As$_3$Ga$_8$P$_4$Sb in P3m1, no. 156, -1% [11-20] uniaxial strain by optPBE-vdW → energy relative to the unstrained cell 0.857 meV/atom, uniaxial stress, positive in tension -1.100 GPa